HISS run on Ni3Au3InSn5 [P3m1], neutral Au vacancy (site 2 of 3), 36-atom cell finished: N(E) within ~0.4 eV of EF = 0.345 states/eV per atom
GGA-PBEsol run on FeMg₆O₈V [P4/mmm, no. 123], neutral missing Mg atom (site 1 of 3), 32 atoms per supercell, pure elements as reference finished: E_form = 2.09 eV
GGA-PBEsol run on ScNbO₄ (scandium niobate) [C2/c, no. 15] finished: G_Hill = 55.35 GPa, E_Hill = 149.2 GPa, Poisson's ratio from the Hill-averaged bulk and shear moduli = 0.348, polycrystalline longitudinal elastic wave velocity vl = 6.769 km/s, speed of sound (shear waves, polycrystal) = 3.271 km/s
PET-OMAD-S (machine-learned potential) run on Al₂C₂V₃W [P3m1, no. 156] finished: G_Hill = 118.2 GPa, E_Hill = 290.3 GPa, C11 = 315.2 GPa, C12 = 95.39 GPa, C13 = 112.3 GPa, C33 = 328.3 GPa
r2SCAN meta-GGA run on AuIr₂Sc₄ [R3̄m, no. 166], Nb atom occupying a Sc lattice site (11-fold site), on 1 of 16 sublattice sites finished: N(E) within ~0.4 eV of EF = 0.513 states/eV per atom
HSE06 hybrid DFT run on AgCu₂Mg [I4̄m2, no. 119], neutral Cu on the Ag site, 32 atoms per supercell, pure elements as reference (remark: doubtful: it includes the strain energy of another functional's geometry) finished: E_form = -0.05 eV
GGA-PBEsol run on Mo₆TaTi₂ [C2/m, no. 12] finished: K0 = 227 GPa
r²SCAN+rVV10 run on BaLi₂MnO₈V₂ [P3̄, no. 147], neutral missing O atom (4-fold site), 42 atoms per supercell, pure elements as reference (remark: doubtful: it includes the strain energy of another functional's geometry) finished: E_form = 5.74 eV